First-principles data

Task: estimate the the RPA on the rivals' mixture (on r²SCAN's orbitals) result for orthorhombic TiGeSi in Cmcm, no. 63.
Answer: energy above the rivals' mixture by the RPA 28 meV per atom